LAK on r2SCAN geometries run on amorphous InGaZnO4 cooled from the melt at 3 K/ps, Ga atom (bonded to 5 O; to 4 O without the defect; 3.51 Å from the defect) at interstitial H (charge -1; as a hydroxyl; nearest metals Zn at 2.3 Å, Zn at 2.6 Å, Zn at 2.6 Å, In at 2.7 Å and Zn at 2.9 Å) (remark: such values missed their lab check; a learned potential made the glass; metals trap two of the electrons, and in HSE06 such forms are almost never as stable as charge +1; includes a lasting rearrangement of the glass) finished: ⁷¹Ga QCC (C_Q) = -8.8 MHz
r2SCAN run on a-In–Ga–Zn–O with cation ratio In:Ga:Zn = 2:1:3, Ga atom (bonded to 5 O; 3.15 Å from the defect) at an O vacancy holding two H (charge +2; as one H on metal and a hydroxyl; the missing O was bonded to 1 In and 3 Zn; nearest metals Zn at 1.7 Å, Zn at 2.2 Å, Zn at 2.2 Å, In at 2.5 Å and Zn at 3.0 Å) (remark: such values missed their lab check; a learned potential made the glass) finished: ⁷¹Ga QCC (C_Q) = 7.6 MHz, asymmetry parameter of the nuclear quadrupole interaction = 0.32
r2SCAN run on amorphous InGaO_x (In/Ga = 2/1), Ga atom (bonded to 4 O; 2.91 Å from the defect) at an O vacancy holding two H (charge 0; as two H on metals; the missing O was bonded to 3 In and 1 Ga; nearest metals Ga at 1.9 Å, In at 2.2 Å, In at 2.3 Å, In at 2.5 Å and In at 3.4 Å) (remark: such values missed their lab check; a learned potential made the glass) finished: ⁷¹Ga QCC (C_Q) = 19.0 MHz, asymmetry parameter of the nuclear quadrupole interaction = 0.56
r2SCAN run on a-In–Ga–Zn–O with cation ratio In:Ga:Zn = 1:2:1, Ga atom (bonded to 5 O at 1.91 to 2.10 Å), undefected host, quenched structure no. 1 (remark: such values missed their lab check; a learned potential made the glass) finished: ⁷¹Ga QCC (C_Q) = 22.6 MHz, asymmetry parameter of the nuclear quadrupole interaction = 0.39
r2SCAN with semicore states run on Ga2O3 in the amorphous phase, Ga atom (bonded to 5 O at 1.89 to 2.06 Å), undefected host, quenched structure no. 1 (remark: such values missed their lab check; a learned potential made the glass) finished: ⁷¹Ga QCC (C_Q) = -7.1 MHz
HSE06 on r2SCAN geometries run on amorphous In-Ga-Zn oxide (In:Ga:Zn = 1:1:4), Ga atom (bonded to 4 O; 3.97 Å from the defect) (the higher in coupling of 2 such) at an O vacancy holding one H (charge -1; as H on metal; the missing O was bonded to 4 Zn; nearest metals Zn at 1.5 Å, Zn at 1.7 Å, In at 2.1 Å, Zn at 2.7 Å and Zn at 3.3 Å) (remark: such values missed their lab check; a learned potential made the glass; it may ionize in a larger cell; metals trap two of the electrons, and in HSE06 such forms are almost never as stable as charge +1) finished: ⁷¹Ga QCC (C_Q) = 15.9 MHz
r2SCAN run on a-In–Ga–Zn–O with cation ratio In:Ga:Zn = 2:1:1, Ga atom (bonded to 4 O; 3.61 Å from the defect) at interstitial H (charge -1; as H on metal; nearest metals In at 1.8 Å, In at 1.9 Å, Ga at 2.8 Å, In at 3.4 Å and Ga at 3.5 Å) (remark: such values missed their lab check; a learned potential made the glass; usually not the lowest form at this charge) finished: ⁷¹Ga QCC (C_Q) = 21.2 MHz, asymmetry parameter of the nuclear quadrupole interaction = 0.61
r2SCAN run on a-In–Ga–Zn–O with cation ratio In:Ga:Zn = 1:3:2, Ga atom (bonded to 4 O; 3.44 Å from the defect) at an O vacancy holding one H (charge -1; as H on metal; the missing O was bonded to 1 In, 1 Ga and 1 Zn; nearest metals Zn at 1.8 Å, In at 2.3 Å, Ga at 2.8 Å, Zn at 3.2 Å and Ga at 3.5 Å) (remark: such values missed their lab check; a learned potential made the glass; metals trap two of the electrons, and in HSE06 such forms are almost never as stable as charge +1; includes a lasting rearrangement of the glass; the sign means little, as η is near 1) finished: ⁷¹Ga QCC (C_Q) = 6.0 MHz, asymmetry parameter of the nuclear quadrupole interaction = 0.90
r2SCAN run on amorphous InGaO_x (In/Ga = 1/5), Ga atom (neighbours O at 1.88, 1.90, 1.98 and 2.01 Å; H at 1.67 Å; nearest metal Ga at 2.95 Å; 1.67 Å from the defect) at an O vacancy holding one H (charge -1; as H on metal; the missing O was bonded to 1 In and 3 Ga; nearest metals Ga at 1.5 Å, Ga at 2.1 Å, Ga at 2.1 Å, In at 2.3 Å and In at 3.5 Å) (remark: such values missed their lab check; a learned potential made the glass; metals trap two of the electrons, and in HSE06 such forms are almost never as stable as charge +1) finished: ⁷¹Ga QCC (C_Q) = 17.0 MHz, asymmetry parameter of the nuclear quadrupole interaction = 0.22
LAK on r2SCAN geometries run on a-In–Ga–Zn–O with cation ratio In:Ga:Zn = 3:1:2, Ga atom (bonded to 4 O at 1.82 to 1.87 Å) (the lower in coupling of 2 such), undefected host, quenched structure no. 5 (remark: such values missed their lab check; a learned potential made the glass) finished: ⁷¹Ga QCC (C_Q) = -9.4 MHz
HSE06 on r2SCAN geometries run on a-In–Ga–Zn–O with cation ratio In:Ga:Zn = 1:4:1, Ga atom (bonded to 4 O; 3.43 Å from the defect) at interstitial H (charge +1; as a hydroxyl; nearest metals Ga at 2.5 Å, Ga at 2.5 Å, Ga at 2.7 Å, Ga at 2.7 Å and Ga at 2.8 Å) (remark: such values missed their lab check; a learned potential made the glass) finished: ⁷¹Ga QCC (C_Q) = 17.3 MHz
r2SCAN run on a-In–Ga–Zn–O with cation ratio In:Ga:Zn = 4:2:3, Ga atom (bonded to 4 O; 3.37 Å from the defect) at interstitial H (charge +1; as a hydroxyl; nearest metals Zn at 2.5 Å, In at 2.6 Å, Ga at 2.6 Å, In at 3.3 Å and Ga at 3.4 Å) (remark: such values missed their lab check; a learned potential made the glass; includes a lasting rearrangement of the glass) finished: ⁷¹Ga QCC (C_Q) = -21.5 MHz, asymmetry parameter of the nuclear quadrupole interaction = 0.74
r2SCAN with semicore states run on a-In–Ga–Zn–O with cation ratio In:Ga:Zn = 2:3:1, Ga atom (bonded to 4 O at 1.80 to 1.89 Å) (the lower in coupling of 2 such), undefected host, quenched structure no. 1 (remark: such values missed their lab check; a learned potential made the glass) finished: ⁷¹Ga QCC (C_Q) = 15.8 MHz
HSE06 on r2SCAN geometries run on amorphous Ga-Zn oxide (Ga:Zn = 1:2), Ga atom (bonded to 4 O at 1.82 to 1.88 Å) (the higher in coupling of 2 such), defect-free, quenched sample 2 (remark: such values missed their lab check; a learned potential made the glass) finished: ⁷¹Ga QCC (C_Q) = 19.4 MHz
HSE06 on r2SCAN geometries run on amorphous Ga-Zn oxide (Ga:Zn = 2:1), Ga atom (bonded to 4 O; 3.83 Å from the defect) at an O vacancy (charge +2; the missing O was bonded to 3 Ga; nearest metals Ga at 2.2 Å, Ga at 2.2 Å, Ga at 2.8 Å, Ga at 3.3 Å and Zn at 3.4 Å) (remark: such values missed their lab check; a learned potential made the glass; includes a lasting rearrangement of the glass) finished: ⁷¹Ga QCC (C_Q) = -10.8 MHz
r2SCAN with semicore states run on a-In–Ga–Zn–O with cation ratio In:Ga:Zn = 10:1:1, Ga atom (bonded to 5 O at 1.86 to 2.12 Å), undefected host, quenched structure no. 1 (remark: such values missed their lab check; a learned potential made the glass) finished: ⁷¹Ga QCC (C_Q) = -23.4 MHz
r2SCAN run on amorphous InGaO_x (In/Ga = 1/2), Ga atom (bonded to 5 O at 1.88 to 2.08 Å), undefected host, quenched structure no. 2 (remark: such values missed their lab check; a learned potential made the glass) finished: ⁷¹Ga QCC (C_Q) = -14.2 MHz, asymmetry parameter of the nuclear quadrupole interaction = 0.73
HSE06 on r2SCAN geometries run on amorphous InGaO_x (In/Ga = 1/1), Ga atom (bonded to 5 O; 3.39 Å from the defect) at interstitial H (charge -1; as H on metal; nearest metals Ga at 1.7 Å, Ga at 2.2 Å, In at 2.3 Å, In at 2.9 Å and Ga at 3.1 Å) (remark: such values missed their lab check; a learned potential made the glass; usually not the lowest form at this charge; includes a lasting rearrangement of the glass) finished: ⁷¹Ga QCC (C_Q) = -9.8 MHz
LAK on r2SCAN geometries run on a-In–Ga–Zn–O with cation ratio In:Ga:Zn = 1:3:6, Ga atom (bonded to 4 O at 1.83 to 1.87 Å), undefected host, quenched structure no. 2 (remark: such values missed their lab check; a learned potential made the glass) finished: ⁷¹Ga QCC (C_Q) = 14.5 MHz
HSE06 on r2SCAN geometries run on amorphous GaZnO_x (Ga/Zn = 5/1), Ga atom (bonded to 5 O; 3.29 Å from the defect) at an O vacancy holding one H (charge +1; as H on metal; the missing O was bonded to 2 Ga and 2 Zn; nearest metals Ga at 1.9 Å, Zn at 2.0 Å, Zn at 2.3 Å, Ga at 2.4 Å and Ga at 3.2 Å) (remark: such values missed their lab check; a learned potential made the glass) finished: ⁷¹Ga QCC (C_Q) = -20.1 MHz
r2SCAN run on amorphous InGaO_x (In/Ga = 3/1), Ga atom (bonded to 4 O at 1.81 to 1.98 Å), undefected host, quenched structure no. 3 (remark: such values missed their lab check; a learned potential made the glass) finished: ⁷¹Ga QCC (C_Q) = 22.6 MHz, asymmetry parameter of the nuclear quadrupole interaction = 0.72